Computed values

formula, space group, system, method, remark, result
monoclinic CSiO4, P21, -, revPBE, doubtful, hole mass (harmonic mean over directions) 2.696 m_e
tetragonal BaAl2ZrO6, P4/mmm, -, rigid-ion Morse (force field), -, volume 10.6 Å³ per atom
orthorhombic ordered W0.5Mo0.5, Cmmm, under biaxial strain of -1.5% in the (001) plane, PBE, -, volume 15.7 Å³ per atom
trigonal Ge2ScGaS5, P3m1, at a pressure of 8 GPa, LDA, -, volume 16.9 Å³ per atom
GeSSe, -, two-dimensional (2D) nanosheet, rSCAN, doubtful, electron affinity 5.91 eV
orthorhombic Pb2CdAs2, Cmc21, sheared by +4.5% between the [100] and [001] axes, PBE, doubtful, mean electron mass 0.35 electron masses
VMoO5, I4mm, at 5 GPa, r2SCAN, -, density of states within about 0.2 eV of the Fermi level 0.274 states/eV per atom
perovskite MgGeO3, Pnma, +1.5% uniaxial strain along [001], mBJ, -, hole mass (harmonic mean over directions) 1.764 m_e
monoclinic MnFePt2Ni4, C2/m, -, RPBE, doubtful: it includes the strain energy of another functional's geometry, energy of formation -0.21 eV per atom
tetragonal samarium oxide chloride, P4/nmm, under biaxial strain of -0.8% in the (110) plane, HSE06, -, largest spin moment on one atom 4.885 μB
hexagonal scandium(III) nitride, P63/mmc, under biaxial strain of +0.75% in the (0001) plane, LDA, -, strain normal to the (0001) plane -0.333 %
alpha-cristobalite germanium(IV) oxide, P41212, -, r2SCAN, -, lowest optical phonon at the zone centre (negative if imaginary) 71.92 cm⁻¹